Task: estimate the DFT (r2SCAN) result for In2Ti6O(111) surface (Fm-3m) (4.8 Å slab).
Answer: work function 4.58 eV

Task: estimate the r2SCAN+rVV10 result for Cu5Ni(11-20) surface (P-3m1) (5.0 Å slab).
Answer: work function 4.46 eV

Q: What does hybrid DFT (HSE06) give for PtMo2Ti3(110) surface (P4/mmm) (6.7 Å slab)?
A: The work function is 4.41 eV.

Q: What does TASK give for CoTi(100) surface (Pnma) (13.0 Å slab)?
A: The work function is 2.83 eV.

Task: estimate the BEEF-vdW result for SnPd2(10-10) surface (P-62m) (19.2 Å slab).
Answer: work function 4.79 eV

Task: estimate the DFT (r2SCAN) result for BiIn3Ag2(110) surface (Fmm2) (9.9 Å slab).
Answer: work function 4.03 eV

Task: estimate the DFT (r2SCAN) result for Ti4MgO8(001) surface (F-43m) (8.4 Å slab).
Answer: work function 3.18 eV

Q: What does DFT (PBEsol) give for Hg2Rb4O(010) surface (C2/m) (6.3 Å slab)?
A: The work function is 2.14 eV.